First-principles data

DFT (PBE) run on AgInAu2Sn (P3m1), -1.2% equibiaxial strain in (10-10) (remark: doubtful) finished: energy relative to the unstrained cell = 0.220 meV/atom
DFT (PBE) run on GeSi2O6 (C222), uniaxially strained by +0.5% along [010] finished: energy relative to the unstrained cell = 0.074 meV/atom, uniaxial stress, positive in tension = 0.406 GPa
SevenNet-l3i5 (machine-learned potential) run on perovskite TiFeO3, (100)-plane biaxial strain: +2%, cell clamped out of plane (remark: not the ground state) finished: energy relative to the unstrained cell = 9.244 meV/atom, mean in-plane stress, positive in tension = 7.024 GPa
DFT (PBEsol) run on A-type yttrium oxide (P-3m1), +2% equibiaxial strain in (11-20) finished: energy relative to the unstrained cell = 6.326 meV/atom, mean in-plane stress, positive in tension = 3.937 GPa
MACE-MPA-0 (machine-learned potential) run on Sn2GeSi (P-4m2), +1% equibiaxial strain in (001) finished: energy relative to the unstrained cell = 1.242 meV/atom, mean in-plane stress, positive in tension = 0.710 GPa
DFT-LDA run on PbCdS2O6 (Pm), uniaxially strained by +2% along [001] finished: energy relative to the unstrained cell = 0.842 meV/atom, uniaxial stress, positive in tension = 1.040 GPa
PBE+D3(BJ) run on aluminum selenide (Al2Se3) (P-3m1), uniaxially strained by +2.4% along [1-100] finished: energy relative to the unstrained cell = 4.378 meV/atom, uniaxial stress, positive in tension = 2.732 GPa
GFN1-xTB (tight binding) run on Ti2CN (P4/mmm), +2% uniaxial strain along [100] finished: energy relative to the unstrained cell = 3.916 meV/atom, uniaxial stress, positive in tension = 6.053 GPa
SevenNet-l3i5 (machine-learned potential) run on CaF2-type cobalt disilicide, -1% equibiaxial strain in (111) finished: energy relative to the unstrained cell = 1.849 meV/atom, mean in-plane stress, positive in tension = -2.271 GPa
PBE+D3 run on Si3C5 (P-43m), (001)-plane biaxial strain: -2.25%, cell clamped out of plane finished: energy relative to the unstrained cell = 18.12 meV/atom, mean in-plane stress, positive in tension = -14.73 GPa
WC run on ZrSnS4, sheet, ε_biax = +1% in plane finished: energy relative to the unstrained cell = 1.737 meV/atom, mean in-plane stress, positive in tension = 0.805 N/m
PET-OMat-S (machine-learned potential) run on AgZn2GaO4 (P2/m), uniaxially strained by +1.2% along [001] finished: energy relative to the unstrained cell = 0.580 meV/atom, uniaxial stress, positive in tension = 1.349 GPa